Simulation summary

crystal  space group  system  method  result
ZrVSe4  P2/m  As incorporated on the Se sublattice (As_Se) (next to 1 V and 2 Zr), 6.25% As  PBEsol+DMFT  largest long-lived d-shell local moment in the paramagnetic state 1.191 Bohr magnetons; maximum equal-time d-shell moment 2.082 Bohr magnetons
Ta4Co5  -  slab model of the (100) surface, about 12 Å thick ({110} on the underlying cubic axes)  PBEsol+DMFT  largest long-lived d-shell local moment in the paramagnetic state 0.325 Bohr magnetons; maximum equal-time d-shell moment 1.513 Bohr magnetons; quasiparticle mass enhancement factor m*/mb 1.383
CaRh3O4  Pm-3n  -  PBEsol+DMFT  largest long-lived d-shell local moment in the paramagnetic state 0.206 Bohr magnetons; maximum equal-time d-shell moment 1.201 Bohr magnetons
TiRhCoIn  I-4m2  Mn incorporated on the Co sublattice (MnCo), 1 in 8  PBEsol+DMFT  largest long-lived d-shell local moment in the paramagnetic state 0.621 Bohr magnetons; maximum equal-time d-shell moment 2.083 Bohr magnetons
Co2Cu5  C2/m  (100) surface, 4.1 Å film  PBEsol+DMFT  largest long-lived d-shell local moment in the paramagnetic state 1.263 Bohr magnetons; maximum equal-time d-shell moment 1.722 Bohr magnetons; quasiparticle mass enhancement factor m*/mb 3.680
Ti6CoSe2  P31m  neutral Co-on-Se antisite, 27-atom cell  PBEsol+DMFT  largest long-lived d-shell local moment in the paramagnetic state 0.197 Bohr magnetons; maximum equal-time d-shell moment 1.667 Bohr magnetons
MnGaAl2  I4/mmm  (100) face, 7.5 Å film  PBEsol+DMFT  largest long-lived d-shell local moment in the paramagnetic state 3.310 Bohr magnetons; maximum equal-time d-shell moment 3.493 Bohr magnetons
B1 MgO  -  Nb incorporated on the Mg sublattice (NbMg), 6.25% Nb  PBEsol+DMFT  largest long-lived d-shell local moment in the paramagnetic state 2.778 Bohr magnetons; maximum equal-time d-shell moment 2.901 Bohr magnetons
HfTiTe4  P2/m  -  PBEsol+DMFT  largest long-lived d-shell local moment in the paramagnetic state 0.128 Bohr magnetons; maximum equal-time d-shell moment 1.532 Bohr magnetons; quasiparticle mass enhancement factor m*/mb 1.111
PdF4  -  two-dimensional (2D) nanosheet  PBEsol+DMFT  largest long-lived d-shell local moment in the paramagnetic state 0.000 Bohr magnetons; maximum equal-time d-shell moment 1.029 Bohr magnetons
Fe4NiPt5Cu2  I4/mmm  -  PBEsol+DMFT  largest long-lived d-shell local moment in the paramagnetic state 2.536 Bohr magnetons; maximum equal-time d-shell moment 2.781 Bohr magnetons
ZrPdSi  P-62m  (10-10) face, 5.7 Å film  PBEsol+DMFT  largest long-lived d-shell local moment in the paramagnetic state 0.027 Bohr magnetons; maximum equal-time d-shell moment 0.810 Bohr magnetons; quasiparticle mass enhancement factor m*/mb 1.008
Ba3MnSb2O6  P-3  K incorporated on the Ba sublattice (KBa) (9-fold site), 1 in 9  PBEsol+DMFT  largest long-lived d-shell local moment in the paramagnetic state 4.772 Bohr magnetons; maximum equal-time d-shell moment 4.797 Bohr magnetons
ZrTa2MoSi2  Fmm2  -  PBEsol+DMFT  largest long-lived d-shell local moment in the paramagnetic state 0.145 Bohr magnetons; maximum equal-time d-shell moment 1.776 Bohr magnetons; quasiparticle mass enhancement factor m*/mb 1.050
TiMnIrGe  F-43m  (110) face, 4.2 Å film  PBEsol+DMFT  largest long-lived d-shell local moment in the paramagnetic state 2.470 Bohr magnetons; maximum equal-time d-shell moment 2.951 Bohr magnetons
L12 CrPt3  Pm-3m  Li incorporated on the Cr sublattice (LiCr), 1 in 8  PBEsol+DMFT  largest long-lived d-shell local moment in the paramagnetic state 3.600 Bohr magnetons; maximum equal-time d-shell moment 3.824 Bohr magnetons